Task: estimate the a dielectric-dependent hybrid + spin-orbit coupling result for PbHfO3/PbZr0.75Sn0.25O3 on PbZr0.75Sn0.25O3(001).
Answer: hole barrier from the first layer into the second 0.057 eV, calculated first layer's gap 3.424 eV and calculated second layer's gap 3.600 eV

Task: estimate the HSE06 + spin-orbit coupling result for Al0.875Ga0.125N/Al0.0625Ga0.9375N, (0001) orientation, at the in-plane lattice constant of GaN (remark: this method failed a lab check: barrier for holes).
Answer: hole barrier from the first layer into the second -0.413 eV